Simulation summary

## cubic Cu (space group No. 225), pair of substitutional Zr and S atoms on the Cu sublattice, cell with 108 lattice sites, actual separation 4.57 Å, nominal site separation 4.37 Å, 2 mutual host neighbours
DFT (r2SCAN) results
minimum S-Cu distance: 2.44 Å
displacement of S from the ideal lattice site: 0.17 Å